1. Na6CdSn2 (#12): r²SCAN smallest first-neighbour distance of sodium 3.162 Å, largest Na–ligand distance in the first coordination shell 4.077 Å